Calculated properties

* InGaZnO4 with an amorphous structure, O atom (bonded to 2 In and 2 Zn; 2.70 Å from the defect) at an O vacancy (charge 0; the missing O was bonded to 3 In and 1 Zn; nearest metals Zn at 1.6 Å, In at 1.6 Å, In at 2.3 Å, In at 2.5 Å and Ga at 3.6 Å): r²SCAN (remark: such values missed their lab check; a learned potential made the glass; the sign means little, as η is near 1) nuclear quadrupole coupling constant C_Q of ¹⁷O 2.68 MHz, electric-field-gradient (EFG) asymmetry η 0.98